DFT (r2SCAN) gives Cu4Al (P2_13) an electrical resistivity at 300 K of 17.0 μΩ-cm.